DFT results

HSE06 predicts that Cs2NiRh2S4 (No. 69) (remark: doubtful: it includes the strain energy of another functional's geometry) has an enthalpy of formation of -0.9 eV atom⁻¹.
rMS-RPBEl gives Mg2O8P2Sr (No. 147) (remark: doubtful: it includes the strain energy of another functional's geometry) an enthalpy of formation of -2.6 eV atom⁻¹.
rVV10 predicts that a sheet of Cu2SnCl6 (R-3) (1 layer) has an enthalpy of formation of -0.8 eV atom⁻¹.
r²SCAN gives Ge4Nb3Ti2Zr (No. 38) an enthalpy of formation of -0.7 eV atom⁻¹.